Simulation summary

binary-encounter-Bethe (BEB) theory on Hartree-Fock orbitals with an ωB97M-V threshold run on gaseous SiBr2I, name: dibromoiodosilyl radical (remark: not checked against measurements) finished: total electron-impact ionization cross section at 10 eV = 0.238 Å², total electron-impact ionization cross section at 12 eV = 1.00 Å², total electron-impact ionization cross section at 15 eV = 3.65 Å², total electron-impact ionization cross section at 20 eV = 7.83 Å², total electron-impact ionization cross section at 30 eV = 12.6 Å², total electron-impact ionization cross section at 50 eV = 15.6 Å²
binary-encounter-Bethe (BEB) theory on Hartree-Fock orbitals with an ωB97M-V threshold run on gaseous Te(OMe)2, name: dimethoxotellurium (remark: not checked against measurements) finished: total electron-impact ionization cross section at 10 eV = 0.511 Å², total electron-impact ionization cross section at 12 eV = 1.07 Å², total electron-impact ionization cross section at 15 eV = 2.32 Å², total electron-impact ionization cross section at 20 eV = 4.83 Å², total electron-impact ionization cross section at 30 eV = 8.81 Å², total electron-impact ionization cross section at 50 eV = 12.2 Å²
binary-encounter-Bethe (BEB) theory on Hartree-Fock orbitals with an ωB97M-V threshold run on gaseous FeI(CO)3, name: tricarbonyliodoiron (remark: not checked against measurements; Hartree-Fock's electronic state may differ from DFT's; a ground state's spin is unsure) finished: total electron-impact ionization cross section at 10 eV = 0.440 Å², total electron-impact ionization cross section at 12 eV = 1.56 Å², total electron-impact ionization cross section at 15 eV = 3.23 Å², total electron-impact ionization cross section at 20 eV = 5.68 Å², total electron-impact ionization cross section at 30 eV = 10.1 Å², total electron-impact ionization cross section at 50 eV = 14.0 Å²
binary-encounter-Bethe (BEB) theory on Hartree-Fock orbitals with an ωB97M-V threshold run on gaseous AlO(OH), name: hydroxooxoaluminium (remark: not checked against measurements) finished: total electron-impact ionization cross section at 10 eV = 0.0201 Å², total electron-impact ionization cross section at 12 eV = 0.432 Å², total electron-impact ionization cross section at 15 eV = 1.18 Å², total electron-impact ionization cross section at 20 eV = 2.48 Å², total electron-impact ionization cross section at 30 eV = 4.33 Å², total electron-impact ionization cross section at 50 eV = 5.94 Å²